Crystal; Space group; Case; Method; Remark; Result; observed
Ba3SrO8; Immm; -; SevenNet-l3i5+D3(BJ) (machine-learned potential); -; Γ-point frequency of the computational cell's topmost phonon branch 856.5 cm^-1; -
ZrTiAs2Te2; Imm2; neutral Te-on-Ti antisite, 30-atom cell, from the pure elements; DFT (r2SCAN); -; E_form 4.7 eV; -
Ag4SnSe5(001); I4/m; 5.5 Å film; DFT (r2SCAN); -; "mean nearest-neighbour distance 2.649 Å; z_max − z_min of the slab's atomic positions 3.160 Å; minimum interatomic distance 2.604 Å"; -
Na5GaGe2; P2_1/m; Cd replacing Ga, 1 in 4; hybrid DFT (HSE06); doubtful: it includes the strain energy of another functional's geometry; substitution energy 0.9 eV; -
cinnabar (HgS); P3221; -; r2SCAN+rVV10; -; "computed widest gap in the density of states around E_F 1.643 eV; computed E_LUMO − E_HOMO 1.643 eV"; band gap = 2.1 eV (red form)
VW7; P4/mmm; neutral missing W atom (site 2 of 4), 32-atom cell, V-rich; PET-OMAD-S (machine-learned potential); -; E_form 3.8 eV; -
SrCuP; P-6m2; -; PET-OMat-S (machine-learned potential); -; bulk modulus 63 GPa; -
InSbSe2; R-3m; P replacing Se, 1 in 14; PET-OMAD-S (machine-learned potential); -; substitution energy 0.5 eV; -